Simulation summary

bismuth trioxide (P-4b2, tetragonal) by HSE06 hybrid DFT → calculated smallest direct gap 1.382 eV [measured: Bi2O3 (β, tetragonal, P-421c): band gap = 2.58 eV]
CuPt-ordered GaP0.5As0.5 (R3m, rhombohedral) by DFT (PBEsol) → volume 22 Å³ per atom
ScGaO3 (R3c, rhombohedral), at a pressure of 10 GPa by PBE0 → calculated band gap 6.6 eV
ordered W0.25Mo0.75S1.5Se0.5 (Pmm2, orthorhombic) by r2SCAN+D3(BJ) → mean electron effective mass 0.56 electron masses
AuPdGa2 (Fm-3m, cubic) by MACE-MPA-0 (machine-learned potential) (remark: without LO-TO splitting) → highest zone-center phonon frequency 133 cm⁻¹
W3Ta3Co7 (R3m, rhombohedral) by EAM (force field) → shear modulus (Hill average) 73.94 GPa, Young's modulus (Hill average) 197.4 GPa, elastic constant C11 328.6 GPa, elastic constant C12 157.6 GPa, elastic constant C13 127.7 GPa, elastic constant C33 310.9 GPa
W3MoO12 (Pmm2), +3% uniaxial strain along [010], other dimensions held by HSE06 hybrid DFT → calculated band gap 1.4 eV
MoAsI (Pnma, orthorhombic), biaxial ε∥ = -0.5%, (001) plane by PBE+D3(BJ) → lattice constant a 6.289 Å, lattice constant b 3.397 Å, lattice constant c 12.36 Å, density 7.492 g/cm³, mean distance to the nearest neighbour 2.619 Å, shortest distance from As to its first shell of neighbours 2.577 Å
GaBP2 (P3m1, trigonal) by HSE06@PBE → calculated band gap 1.0 eV
Ba3Sn2 (P4_32_12, tetragonal), +0.5% [001] uniaxial strain by r2SCAN meta-GGA → volume 40 Å³ per atom
CrB-type YGe (Cmcm, orthorhombic) by DFT (PBEsol) (remark: doubtful: it includes the strain energy of another functional's geometry) → formation energy -1.0 eV per atom
CuAu-ordered Ga0.5Al0.5N (P-4m2, tetragonal), -2% [001] uniaxial strain by DFT (PBEsol) → mean transverse strain 0.721 %
Na2YTe2F (Cmmm) by RPBE → volume 30 Å³ per atom
PbNbO3 (I4/m, tetragonal) by DFT (PBEsol) → volume 15 Å³ per atom
ScHf2Nb (Pmm2), +1.5% biaxial strain in the (001) plane by MACE-MPA-0 (machine-learned potential) → volume 22 Å³ per atom
FeCoAu (Pmm2) by SevenNet-l3i5 (machine-learned potential) → volume 14 Å³ per atom